First-principles data

[transition-state theory on HSE06-D3(BJ)//r2SCAN+rVV10] amorphous Si3N4 surface with 4.3 NH2 nm⁻² and 4.3 NH nm⁻², tricarbonyl(cycloheptatriene)molybdenum adsorbed on a full inhibitor layer of acetylacetone (enol) (bound by Hacac + NH2* → C5H7O2* + NH3; 3.4 per nm²), less one molecule per cell,, 1.16 nm² supercell, gas pressure 10 Pa (remark: not checked against measurements; one patch of a glass that a learned potential made; the slab has a lower form; with estimated vibrations): log10 θeq of the intact molecule at 250 °C, neglecting reactions = -8.1
[transition-state theory on r2SCAN+rVV10] bare W(110) surface, TaCl5 adsorbed on a full inhibitor layer of butanethiol (bound by BuSH → C4H9* + S* + ½ H2; 2.7 per nm²), less one molecule per cell,, 1.48 nm² supercell, gas pressure 10 Pa (remark: not checked against measurements; with estimated vibrations): log10 θeq of the intact molecule at 400 °C, neglecting reactions = 0.0
[transition-state theory on optB88-vdW//r2SCAN+rVV10] bare Pt(111) surface, tetrakis(dimethylamido)hafnium adsorbed, 1.07 nm² supercell, gas pressure 10 Pa (remark: not checked against measurements; its electronic state is in doubt): log10 θeq of the intact molecule at 250 °C, neglecting reactions = 0.0
[transition-state theory on optB88-vdW//r2SCAN+rVV10] non-crystalline Al2O3 with 7.2 surface OH groups per square nanometer, (2,4-dimethylpentadienyl)(ethylcyclopentadienyl)ruthenium adsorbed, 1.11 nm² supercell, gas pressure 10 Pa (remark: not checked against measurements; one patch of a glass that a learned potential made; the slab has a lower form): log10 θeq of the intact molecule at 250 °C, neglecting reactions = -1.5
[transition-state theory on rev-vdW-DF2//r2SCAN+rVV10] wurtzite CoO(0001) with 5.7 bridging OH per nm² (a model of cobalt's native oxide), butylphosphonic acid adsorbed, 1.40 nm² cell, gas at 10 Pa (remark: not checked against measurements; this method nearly closes the oxide's gap): log10 θeq of the intact molecule at 250 °C, neglecting reactions = -0.2
[transition-state theory on HSE06-D3(BJ)//r2SCAN+rVV10] non-crystalline TiO2 with 4.1 surface OH groups per square nanometer, tricarbonyl(trimethylenemethane)ruthenium adsorbed on a full inhibitor layer of acetic acid (bound by AcOH + OH* → C2H3O2* + H2O; 4.1 per nm²), less one molecule per cell,, 1.46 nm² supercell, gas pressure 10 Pa (remark: not checked against measurements; one patch of a glass that a learned potential made; with estimated vibrations): log10 θeq of the intact molecule at 250 °C, neglecting reactions = -5.6
[transition-state theory on optB88-vdW//r2SCAN+rVV10] bare Ru(0001) surface, bis(ethylcyclopentadienyl)ruthenium adsorbed, 1.01 nm² supercell, gas pressure 10 Pa (remark: not checked against measurements; crowded by its periodic images; the adsorbed molecule has a nearly broken bond): log10 θeq of the intact molecule at 250 °C, neglecting reactions = 0.0
[transition-state theory on ωB97M-V//r2SCAN+rVV10] non-crystalline SiO2 with 4.1 surface OH groups per square nanometer, H2 adsorbed on a full inhibitor layer of bis(dimethylamino)dimethylsilane (bound by SiMe2(NMe2)2 + H* → SiC4H12N* + C2H7N; 2.1 per nm²), 1.45 nm² supercell, gas pressure 10 Pa (remark: r2SCAN+rVV10 missed its lab check on layers' densities and losses; one patch of a glass that a learned potential made; the slab has a lower form): log10 θeq of the intact molecule at 250 °C, neglecting reactions = -8.3
[transition-state theory on optB88-vdW//r2SCAN+rVV10] AlN(0001) fully covered by NH2 and NH3 in a 3:1 ratio, one per top Al site, bis(ethylcyclopentadienyl)ruthenium adsorbed, 1.00 nm² supercell, gas pressure 10 Pa (remark: not checked against measurements; crowded by its periodic images; the polar slab has an unscreened field): log10 θeq of the intact molecule at 250 °C, neglecting reactions = -4.5
[transition-state theory on optB88-vdW//r2SCAN+rVV10] bare Mo(110) surface, tricarbonyl(trimethylenemethane)ruthenium adsorbed on a full inhibitor layer of acetylacetone (enol) (bound by Hacac → C5H7O2* + ½ H2; 3.3 per nm²), 1.54 nm² supercell, gas pressure 10 Pa (remark: not checked against measurements; with estimated vibrations): log10 θeq of the intact molecule at 250 °C, neglecting reactions = -8.1
[transition-state theory on optB88-vdW//r2SCAN+rVV10] clean TiN(100) surface, MoO2Br2 adsorbed on a full inhibitor layer of acetylacetone (enol) (bound by Hacac → C5H7O2* + ½ H2; 3.4 per nm²), less one molecule per cell,, 1.78 nm² supercell, gas pressure 10 Pa (remark: not checked against measurements; the adsorbed precursor is ionized, so this holds only at about one per cell; with estimated vibrations): log10 θeq of the intact molecule at 400 °C, neglecting reactions = -5.6
[transition-state theory on HSE06-D3(BJ)//r2SCAN+rVV10] 2×1-reconstructed Si(100) with both atoms of each dimer terminated by one H apiece, dicarbonyl(methylcyclopentadienyl)(nitrosyl)molybdenum adsorbed, 1.18 nm² supercell, gas pressure 10 Pa (remark: not checked against measurements): log10 θeq of the intact molecule at 250 °C, neglecting reactions = -7.9
[transition-state theory on ωB97M-V//r2SCAN+rVV10] hydroxylated m-ZrO2(-111) surface (4.5 bridging OH/nm²), HfCl4 adsorbed on a full inhibitor layer of (dimethylamino)trimethylsilane (bound by SiMe3(NMe2) + H* → SiC3H9* + C2H7N; 3.0 per nm²), 1.33 nm² supercell, gas pressure 10 Pa (remark: not checked against measurements; with estimated vibrations): log10 θeq of the intact molecule at 250 °C, neglecting reactions = -9.6
[transition-state theory on ωB97M-V//r2SCAN+rVV10] amorphous HfO2 with 6.7 OH per nm², tetrakis(dimethylamido)titanium adsorbed, 1.19 nm² cell, gas at 10 Pa (remark: not checked against measurements; includes a rearrangement of the surface; one patch of a glass that a learned potential made): log10 θeq of the intact molecule at 250 °C, neglecting reactions = -2.9
[transition-state theory on rev-vdW-DF2//r2SCAN+rVV10] bare Cu(111), H2O adsorbed on a full inhibitor layer of pyridine (bound by pyridine → C5H4N* + ½ H2; 4.7 per nm²), 1.48 nm² cell, gas at 10 Pa (remark: r2SCAN+rVV10 missed its lab check on layers' densities and losses): log10 θeq of the intact molecule at 250 °C, neglecting reactions = -8.6
[transition-state theory on r2SCAN+rVV10] non-crystalline Ta2O5 with 4.7 surface OH groups per square nanometer, MoOCl4 adsorbed, 1.27 nm² supercell, gas pressure 10 Pa (remark: not checked against measurements; includes a surface proton's move; one patch of a glass that a learned potential made; the slab has a lower form): log10 θeq of the intact molecule at 250 °C, neglecting reactions = 0.0
[transition-state theory on r2SCAN+rVV10] Cu2O(100) with bridging OH at an areal density of 5.6/nm², standing in for copper's native oxide, bis(ethylcyclopentadienyl)ruthenium adsorbed on a full inhibitor layer of ethanol (bound by EtOH + OH* → C2H5O* + H2O; 5.6 per nm²), less one molecule per cell,, 1.43 nm² supercell, gas pressure 10 Pa (remark: not checked against measurements; with estimated vibrations): log10 θeq of the intact molecule at 250 °C, neglecting reactions = -7.8
[transition-state theory on r2SCAN+rVV10] 4H-SiC(0001) slab with every top-layer silicon atom terminated by one hydrogen atom, aniline adsorbed, 0.98 nm² supercell, gas pressure 10 Pa (remark: not checked against measurements; on the hexagonally stacked one of this polytype's two terraces): log10 θeq of the intact molecule at 250 °C, neglecting reactions = -8.6